{"formula": "ScCsO2", "sg": "P4/nmm", "xc": "LAK", "remark": "doubtful", "directional harmonic mean hole mass ⟨1/mh*⟩⁻¹ [m_e]": 2.836}
{"formula": "AgCsBr2", "sg": "P4/nmm", "xc": "SevenNet-0 (machine-learned potential)", "formation enthalpy [eV per atom]": -1.2}